{"formula": "monoclinic ZrO₂", "case": "Hᵢ-Al_Zr associate, charge -1, spin 1/2, about C1 symmetry, nucleus: Zr with 7 O at 2.05 to 2.30 Å, 5.79 Å from the atom with the most spin", "xc": "HSE06 hybrid DFT", "remark": "hardly checked against measurements for such a metal; this charge is never the stable one; the orbital term is left out, and may be large; the isotropic part lacks core polarization", "axial ⁹¹Zr hyperfine coupling b (A∥ = a + 2b) [MHz]": 0.39}